DFT results

NbSe2IBr (space group P-1), nanosheet, N = 4 layers / r2SCAN+rVV10 (remark: doubtful: the result may have an error that comes from the set-up or the analysis) / electron effective mass m* 0.85 m₀
Sn2Ge3SeTe4 (space group R3m) / r2SCAN+rVV10 / electron effective mass m* 0.29 m₀
SbTeCl (space group P3m1), nanosheet, N = 2 layers / rVV10 / electron effective mass m* 0.20 m₀
GeI2 (space group P6_3mc) / DFT (LDA) / electron effective mass m* 0.26 m₀
AgNCO (space group P2_1/m) / vdW-DF-C09 (remark: doubtful) / electron effective mass m* 2.02 m₀
Fe4Sb4SeS3 (space group P1) / MS-PBEl (remark: doubtful) / electron effective mass m* 2.11 m₀
LiH2N (space group C2/c), sheet, 3 layers / optB88-vdW / electron effective mass m* 0.55 m₀
PbO (space group Pnma) / LAK (remark: doubtful) / electron effective mass m* 0.31 m₀
beta-Mg2P2O7 (space group C2/m) / DFT-PBEsol / electron effective mass m* 0.46 m₀
Cd3Zn2S2Te3 (space group R3m) / DFT (r2SCAN) / electron effective mass m* 0.12 m₀
Sr4Po3S (space group Pm-3m) / SG4 / electron effective mass m* 0.34 m₀
Ge2O3 (space group R-3), nanosheet, 1 layer thick / r2SCAN+rVV10 / electron effective mass m* 0.61 m₀
Ga5AlP2As4 (space group Cm) / DFT-PBEsol / electron effective mass m* 0.07 m₀
InCdZnCuS4 (space group I-4) / hybrid DFT (HSE06) / electron effective mass m* 0.17 m₀
InTe (space group R-3m), nanosheet, N = 2 layers / HSEsol / electron effective mass m* 0.13 m₀
Mo2HfO8 (space group P-3m1), nanosheet, 1 layer thick / r2SCAN+rVV10 / electron effective mass m* 0.71 m₀
Nb2SrO6 (space group P-31m) / DFT (LDA) / electron effective mass m* 1.40 m₀
Hf4Se5S3 (space group Pm) / GLLB-SC / electron effective mass m* 0.47 m₀
InSiTe3 (space group P-31m), nanosheet, 1 layer thick / rev-vdW-DF2 / electron effective mass m* 0.34 m₀
ZnSnS2 (space group Cm) / r2SCAN+D3(BJ)-ATM+SOC / electron effective mass m* 0.32 m₀
RhRb4O4 (space group C2/m) / TASK (remark: doubtful) / electron effective mass m* 7.33 m₀
TaRb3S2Se2 (space group Fmm2) / AM05 / electron effective mass m* 1.05 m₀
MnLiNaBr2Cl2 (space group Pm) / HLE16 (remark: doubtful) / electron effective mass m* 4.51 m₀
KLaSSe (space group R3m) / DFT-PBEsol / electron effective mass m* 0.65 m₀